Simulation summary

r2SCAN+rVV10 run on Mg₅Si₂Te in P4/nmm finished: heat of formation = -0.38 eV/atom